DFT results

hydrogenated amorphous silicon carbonitride (SiCN:H) with 39% H (modelled as Si36N22C28H54), reaction Si-CH3 + HCl → Si-Cl + CH4 of one molecule with one Si-CH3 bond, at one 1.86 Å bond picked as typical, with the attacked Si bonded to 2 N and 2 C, and the leaving C to 3 H and 1 Si at angles of 110°, 110° and 113° to the bond by r2SCAN on r2SCAN+rVV10 geometries (remark: barely checked against measurements; the glass is a bond-switching model; probably about 0.2 eV too low, to judge by coupled cluster on molecules; the highest of 2 saddles; a higher saddle may lie on the way) → TS energy (relative to the isolated molecule and bare glass) 1.45 eV, reaction barrier measured from the molecule's most stable state beside the bond 1.40 eV
α-Al2O3 (R-3c), Co on Al's site, charge -1, 3 unpaired electrons, no free-carrier scattering, 1e20 defects/cm³, 300 K, relaxation-time approximation by r2SCAN + T-matrix and Boltzmann transport (remark: this method missed its lab check on dopants that give free carriers; the defect's scattering is probably a little low; leaves out scattering by the defect's spin or reorientation) → vibrational frequency below which modes carry 50% of the phonon heat flux 4.2 THz, phonon MFP at 50% thermal conductivity accumulation 53 nm
a-SiOCN containing 11 at.% H (Si₄₀O₄₀N₁₈C₁₀H₁₄ cell), reaction Si-C + NH3 → Si-NH2 + H-C of one molecule with one Si-C bond, local environment of one typical 1.86 Å bond: 2 O, 1 N and 1 C around the attacked Si, 2 H and 2 Si around the departing C, with angles of 109°, 110° and 112° to the bond at the latter by PBE0-D3(BJ) on r2SCAN+rVV10 geometries (remark: the glass is a bond-switching model) → calculated Eg(Γ) before the molecule arrives 6.46 eV, calculated zone-centre energy gap of the cell before the neighbouring molecule reacts 6.51 eV, calculated zone-center band gap of the transition-state supercell 5.46 eV, calculated supercell band gap at Γ in the product state 6.39 eV
bcc W(110) / D023 Al3Zr(114) junction, stacking from bottom to top, 16:2 coincidence cell, strain ≤ 1.6%, close-packed rows rotated by 15° from one crystal to the next by r²SCAN (remark: this method missed its lab check; an idealized interface) → Wad of the W/Al₃Zr interface with W below 3.82 J/m²
TiSi2 (Fddd), randomly placed Si atoms on Ti sites, 11.9 per 100 lattice sites, or 36% of the Ti sites by r2SCAN on PBEsol geometries (remark: the lattice partly rebuilt itself on relaxing; a cell changed shape, which a film might not allow; not fully relaxed) → approx. Ti share of PDOS(EF) 64 %, approx. Si share of PDOS(EF) 36 %
the reaction N2* → 2 N* on Si-terminated NiSi2(111) by harmonic transition-state theory on rev-vdW-DF2 (remark: this method missed its lab check on barriers; the surface itself rearranges; a much lower path may exist) → log10 of the forward rate coefficient in s⁻¹ at 200 °C -19.2, log10 of the forward rate coefficient in s⁻¹ at 300 °C -14.3, log10 of the forward rate coefficient in s⁻¹ at 400 °C -10.8, lg(k_rev/s⁻¹) at 300 °C, site-normalised, unit coverages -0.4, reactive sticking coefficient at 300 °C (log10) -26.7
N₂H₄(ads) → NH₂NH(ads) + H(ads) on the Mo(321) surface by RPBE//rev-vdW-DF2 → forward activation barrier from the adsorbed reactant 0.81 eV, transition-state energy relative to the gas-phase reactant -0.33 eV
one Sn atom on free-standing graphene with a six-atom hole (one ring), where it lands by r2SCAN+rVV10 (remark: this method missed its lab check) → perpendicular distance from the mid-plane of the sheet 0.01 Å
OH/NH-terminated β-Si₃N₄(0001) with 6.0 OH nm⁻² and 6.0 NH nm⁻², surface O atom (bonded to Si, and to Hf of the adsorbate; accepting an H bond from N; 0.1 Å above the adsorbate-free surface's top heavy atom) beside reacted Hf(NMe2)4 (turned into C8H25HfN4 (with H from the slab, on O)), adsorption density 0.67 nm⁻² by HSE06 ΔSCF on r2SCAN+rVV10 geometries (remark: its lab check passed, but had no case like this; the surface is metastable, as it has a lower form; other products may be lower) → binding energy Eb of the oxygen 1s level with respect to the vacuum level of the surface without adsorbates (calibrated to one measured line) 535.73 eV
reaction Ta((CH3)3CN)(N(CH3)2)(NH3)* → Ta((CH3)3CN)(N(CH3)2)* + NH3* on N-terminated ε-TaN(10-11) by RPBE//rev-vdW-DF2 → forward activation barrier from the adsorbed reactant 0.53 eV
hydrolysis of the Si–C bond of SiF₃-CH₃ (a low-k organosilicate cluster model) in aqueous solution, associative route in pure H₂O, 2 explicit waters in addition to the reactants by B3LYP-D4/C-PCM (remark: this method missed its lab check) → ΔG(lower → upper point) at T = 25 °C using the barrier-determining pair from ωB97M-V 163.6 kJ mol⁻¹
rutile GeO2 (P42/mnm), N on O's site, charge 0, spin 1/2, about C2v symmetry, nucleus: Ge with 6 O at 1.88 to 1.91 Å, 4.35 Å from the atom with the most spin by DD-PBE0 on HSE06 geometries → e²qQ/h of ⁷³Ge 13.9 MHz, net unpaired spin inside the atomic Voronoi polyhedron -0.001 electrons